When the vacancy-C pair (V_{N}–C_{B}) in BN (boron nitride) in #216 (charge +1, spin 1/2, about C3v symmetry, nucleus: B with 4 N at 1.56 to 1.57 Å, 5.25 Å from the atom with the most spin, mean of 3 alike) is calculated with PBEsol on HSE06 geometries, the ¹¹B isotropic HFCC is 2.74 MHz, the ¹¹B anisotropic hyperfine constant b (A∥ = a + 2b) is 0.55 MHz, the boron-11 quadrupole coupling constant (QCC) is 0.24 MHz and the spin density integrated over the atom's Voronoi cell is 0.004 electrons.
When the Ga-B pair (Ga_{Al}–B_{Al}) in 2H-aluminium nitride (charge +1, spin 1/2, about C1 symmetry, nucleus: B with 3 N at 1.52 to 1.53 Å, part of the defect, 2.7 Å from the atom with the most spin) is calculated with HSE06 (remark: in a test radical the isotropic part was over 25% off the all-electron value), the ¹¹B isotropic HFCC is -0.81 MHz and the ¹¹B anisotropic hyperfine constant b (A∥ = a + 2b) is 0.78 MHz.